Calculated properties

1. gaseous CrO2H(NMe2)⁻, doublet, anion of: (dimethylamido)hydridodioxochromium: ωB97X-D3(BJ) largest N-Cr-O angle 111 degrees, O-Cr-O angle 122 degrees